Calculated properties

Ca–Pd pair (neutral atoms, isolated), CM-frame energies, classical scattering off the repulsive wall of the lowest electronic state found by scalar-relativistic CCSD(T) (remark: not checked against measurements) => cross section for momentum transfer at an energy of 100 eV 3.88 Å², cross section for momentum transfer at an energy of 300 eV 2.43 Å², cross section for momentum transfer at an energy of 1000 eV 1.35 Å², cross section for momentum transfer at an energy of 3000 eV 0.674 Å²